Calculated properties

formula & symmetry & case & method & remark & result \\
\hline
Al2SbAs & P-4m2 & interstitial W, an ordered alloy & DFT-HSE06 & a lower state may be missing; spin-orbit coupling matters here, and is left out; less sure for a partly filled d or f shell; a charge may not be stable; this method missed its lab check & transition level above valence band (+2/+1) 0.24 eV; transition level below conduction band (+2/+1) 1.10 eV \\
c-boron nitride & - & Mg at the B position (Mg$_\text{B}$), overall spin moment 1 μB when the defect charge is 0, 0 μB when it is -1 & DFT-HSE06 & - & transition level above valence band (0/-1) 0.62 eV; transition level below conduction band (0/-1) 5.17 eV \\
c-indium(III) oxide & - & Tc at the In position (Tc$_\text{In}$), In sublattice position coordinated by 6 O atoms, mean separation 2.18 Å, total spin magnetization 2 μB (charge state +2), 3 μB (charge state +1), metastable state of the +2 defect & DFT-r2SCAN & this method missed its lab check & transition level above valence band (+2/+1) 0.43 eV; transition level below conduction band (+2/+1) 1.24 eV \\
tetragonal GaAlSb$_{2}$ & P$\bar{4}$m2 & As at the Ga position (As$_\text{Ga}$), alloy with an ordered atomic arrangement & DD-RSH-CAM & spin-orbit coupling matters here, and is left out & transition level above valence band (+1/0) 0.52 eV; transition level below conduction band (+1/0) 0.64 eV \\
cubic Mg$_{3}$CdTe$_{4}$ & P$\bar{4}$3m & Au interstitial (Au$_\text{i}$), alloy with an ordered atomic arrangement & DD-RSH-CAM & a lower state may be missing; spin-orbit coupling matters here, and is left out; less sure for a partly filled d or f shell; this method missed its lab check & transition level above valence band (+1/-1) 2.48 eV; transition level below conduction band (+1/-1) 0.88 eV \\
wurtzite aluminum nitride & - & vacancy-Be pair (V$_\text{N}$–Be$_\text{Al}$), overall spin moment 0 μB when the defect charge is +2, 1 μB when it is +1 & DFT-r2SCAN & this method missed its lab check & transition level above valence band (+2/+1) 0.94 eV; transition level below conduction band (+2/+1) 3.97 eV \\
orthorhombic silicon carbodiimide nitride & Aea2 & Ca at the Si position (Ca$_\text{Si}$) & DFT-HSE06 & the host's gap may be too narrow & transition level above valence band (-1/-2) 1.68 eV; transition level below conduction band (-1/-2) 4.11 eV \\
excess Ge atom in non-crystalline ZrO$_{2}$ & - & averaged over the lowest-energy site in each cell & PBEsol on r2SCAN geometries & not checked against measurements; a learned potential made the glass; charge or spin leaves the guest in some cells & transition level above valence band (+2/0) 2.81 eV \\
cubic calcium fluoride & Fm$\bar{3}$m & vacancy-Na pair (V$_\text{F}$–Na$_\text{Ca}$), most favourable atomic arrangement for each defect charge & DFT-HSE06 & not checked against measurements & transition level above valence band (0/-1) 8.28 eV; pressure coefficient of the transition level's height above the valence band (0/-1) 37 meV/GPa; pressure coefficient of the transition level's depth below the conduction band (0/-1) 39 meV/GPa \\
HfO2 & Pca21 & interstitial Fe & DFT-HSE06 & a lower state may be missing; less sure for a partly filled d or f shell; the host's gap may be too narrow; this method missed its lab check & transition level above valence band (+1/0) 4.59 eV; transition level below conduction band (+1/0) 1.50 eV; transition level above valence band (0/-1) 4.92 eV; transition level below conduction band (0/-1) 1.18 eV; transition level above valence band (-1/-2) 5.49 eV; transition level below conduction band (-1/-2) 0.61 eV \\
triclinic Ge$_{4}$SeS$_{3}$ & P$\bar{1}$ & La at the Ge position (La$_\text{Ge}$), ordered alloy, Wyckoff position 2i, coordinated by 3 S at an average distance of 2.44 Å & r2SCAN+rVV10 with HSE06 band edges + a hydrogenic model with r2SCAN's band mass & less sure for a partly filled d or f shell; this method missed its lab check & transition level above valence band (+1/0) 1.59 eV; transition level below conduction band (+1/0) 0.03 eV \\
diamond cubic Si & Fd-3m & Au on Si's site next to interstitial Li, net spin 2 μB at charge 0 and 1 μB at charge -1 & DFT-HSE06 & the spin is unsure & transition level above valence band (0/-1) 0.73 eV; transition level below conduction band (0/-1) 0.41 eV \\
cubic aluminum antimonide & F$\bar{4}$3m & Pt at the Al position (Pt$_\text{Al}$) & DD-RSH-CAM & spin-orbit coupling matters here, and is left out; less sure for a partly filled d or f shell & transition level above valence band (+1/0) 0.31 eV; transition level below conduction band (+1/0) 1.48 eV; transition level above valence band (0/-1) 0.69 eV; transition level below conduction band (0/-1) 1.10 eV; transition level above valence band (-1/-2) 1.25 eV; transition level below conduction band (-1/-2) 0.54 eV \\
cubic zinc selenide & - & K interstitial (K$_\text{i}$) & r2SCAN with HSE06 band edges + a hydrogenic model with r2SCAN's band mass & a lower state may be missing; the host's gap may be too narrow & transition level above valence band (+1/0) 2.40 eV; transition level below conduction band (+1/0) 0.02 eV \\
rhombohedral LAO & R$\bar{3}$c & Si-Mg pair (Si$_\text{Al}$–Mg$_\text{Al}$), most favourable atomic arrangement for each defect charge & HSEsol & not checked against measurements & transition level above valence band (+1/0) 0.17 eV \\
rhombohedral bismuth(III) selenide & R$\bar{3}$m & Pd interstitial (Pd$_\text{i}$) & DD-RSH-CAM & a lower state may be missing; spin-orbit coupling matters here, and is left out; less sure for a partly filled d or f shell; a charge may not be stable; this method missed its lab check & transition level above valence band (+2/+1) 0.09 eV; transition level below conduction band (+2/+1) 0.66 eV \\
zircon (ZrSiO$_{4}$) & - & Ta interstitial (Ta$_\text{i}$) & DD-RSH-CAM & a lower state may be missing; spin-orbit coupling matters here, and is left out; less sure for a partly filled d or f shell; a charge may not be stable; this method missed its lab check & transition level above valence band (+4/+3) 4.00 eV; transition level below conduction band (+4/+3) 4.00 eV \\
orthorhombic MgZnO$_{2}$ & Pmc2$_{1}$ & Rh at the Zn position (Rh$_\text{Zn}$), alloy with an ordered atomic arrangement & G₀W₀@r2SCAN + r2SCAN relaxation energies & less sure for a partly filled d or f shell; a charge may not be stable; an unsure finite-size correction; the host's gap may be too narrow; not converged with the cell's size; not checked against measurements & transition level above valence band (+3/+2) 0.15 eV \\
sinoite (disilicon dinitride oxide) & - & Mn at the Si position (Mn$_\text{Si}$), overall spin moment 2 μB when the defect charge is +1, 3 μB when it is 0 & DFT-HSE06 & - & transition level above valence band (+1/0) 1.02 eV; transition level below conduction band (+1/0) 5.58 eV \\
α-aluminum oxide & - & As at the Al position (As$_\text{Al}$), overall spin moment 0 μB when the defect charge is -2, 1 μB when it is -3 & DFT-r2SCAN & one charge is never the lowest (negative U); this method missed its lab check & transition level above valence band (-2/-3) 6.90 eV; transition level below conduction band (-2/-3) 0.25 eV \\
HZO & Cmmm & Cu at the Hf position (Cu$_\text{Hf}$) & r2SCAN with HSE06 band edges & less sure for a partly filled d or f shell; the host's gap may be too narrow; this method missed its lab check & transition level above valence band (-1/-2) 1.84 eV; transition level below conduction band (-1/-2) 3.46 eV; transition level above valence band (-2/-3) 3.49 eV; transition level below conduction band (-2/-3) 1.81 eV \\
wurtzite gallium nitride & - & N-Sc pair (N$_\text{i}$–Sc$_\text{Ga}$), overall spin moment 1 μB when the defect charge is +2, 2 μB when it is +1 & DFT-HSE06 & - & transition level above valence band (+2/+1) 0.52 eV; transition level below conduction band (+2/+1) 2.70 eV \\
Pb on Ga's site in free-standing monolayer GaS & - & - & r2SCAN+rVV10 + spin-orbit coupling & such values missed their lab check & transition level above valence band (+1/0) 1.41 eV; transition level below conduction band (+1/0) 1.39 eV; transition level relative to the vacuum level (+1/0) -5.08 eV; transition level above valence band (0/-1) 2.12 eV; transition level below conduction band (0/-1) 0.69 eV; transition level relative to the vacuum level (0/-1) -4.37 eV \\
an adatom of F on free-standing monolayer WSe2 (2H) under 4% biaxial tension & - & - & r2SCAN+rVV10 & such values missed their lab check & transition level above valence band (0/-1) 0.59 eV; transition level below conduction band (0/-1) 0.52 eV; transition level relative to the vacuum level (0/-1) -4.81 eV \\